Compound  Symmetry  System  Method  Remark  Strain perpendicular to the (0001) plane [%]
TaMoCN  #156  biaxially strained by +0.5% in the (0001) plane  r2SCAN  -  -0.228
InSbS2  #160  biaxially strained by +1.5% in the (0001) plane  r2SCAN+rVV10  -  -1.640
NiB4  #166  biaxially strained by -0.8% in the (0001) plane  r2SCAN  -  0.506
MnS2  P63mc  -1.2% biaxial strain in the (0001) plane  rev-vdW-DF2  -  2.503
NaLiSc2S4  #156  biaxially strained by -1.5% in the (0001) plane  HSE06  -  0.683
Fe3Co2  #164  biaxially strained by -1.5% in the (0001) plane  PBEsol  -  1.202
CdZnTe2  #160  biaxially strained by -3% in the (0001) plane  PBEsol  -  2.223
BeCdHgSe3  #156  biaxially strained by -1% in the (0001) plane  HSE06  -  0.686
Hf2SnS5Se  #156  biaxially strained by +1.5% in the (0001) plane  HSE06+D3  -  -0.726
In3VO7  R3m  +2% biaxial strain in the (0001) plane  HSE06  -  -2.196
MnCo4Te6  #148  biaxially strained by -1% in the (0001) plane  PBEsol  not the ground state  1.198
Li14P2N6O3  #147  biaxially strained by +1.2% in the (0001) plane  r2SCAN  -  -0.684
Hf3Rh2PdAl3  #189  biaxially strained by -3% in the (0001) plane  r2SCAN  -  4.538
Co5Al  #189  biaxially strained by +1% in the (0001) plane  PBEsol  -  -0.595
Hg3Zn5S5Se3  #156  biaxially strained by -1% in the (0001) plane  r2SCAN  -  0.708
Sn2Ge5Se7  R-3m  -3% biaxial strain in the (0001) plane  r2SCAN  -  2.684
Cr2GaC MAX phase  P63/mmc  -1% biaxial strain in the (0001) plane  r2SCAN  -  0.769
Nb10Pb7  #162  biaxially strained by -1.6% in the (0001) plane  r2SCAN  -  2.181
HfSn3S7Se  #160  biaxially strained by -1.6% in the (0001) plane  HSE06  -  0.716
InAl4N2P3  R3m  +1% biaxial strain in the (0001) plane  HSE06  -  -0.562
Ca3Au2AgTl3  #189  biaxially strained by +3% in the (0001) plane  r2SCAN  -  -3.503
WMo2Se6  #187  biaxially strained by -1.5% in the (0001) plane  HSE06+D3  -  0.525
Ga5AlAs4Sb2  #156  biaxially strained by +1.2% in the (0001) plane  r2SCAN  -  -0.425
SnSi4C  #156  biaxially strained by -3% in the (0001) plane  r2SCAN+rVV10  -  1.167
RbBrCl2  #166  biaxially strained by +1% in the (0001) plane  HSE06  -  -0.307
MnN2Se2  #164  biaxially strained by -3% in the (0001) plane  r2SCAN+rVV10  -  1.338
ZnAuSb  #186  biaxially strained by +1.5% in the (0001) plane  PBEsol  -  -1.464
Ga4P2AsSb  #156  biaxially strained by +1.5% in the (0001) plane  r2SCAN  -  -0.530
Zr5Ge3  #193  biaxially strained by +1% in the (0001) plane  r2SCAN  -  -0.420
In3GaPAs3  #156  biaxially strained by -0.75% in the (0001) plane  r2SCAN  -  0.363
Ti3Re8Al  #156  biaxially strained by -3% in the (0001) plane  r2SCAN  -  3.035
InGa7Se5S3  #156  biaxially strained by -4.5% in the (0001) plane  HSE06+D3  -  1.982